DFT results

crystal	symmetry	case	method	substitutional energy [eV]
HfZrO4	Pmn21	Sc substituting for Zr, 1 in 4	PET-OMat-S+D3(BJ) (machine-learned potential)	2.32